DFT results

monocalcium gallate (CaGa2O4) (Cmcm, #63) by DFT-r2SCAN → formation energy -2.40 eV per atom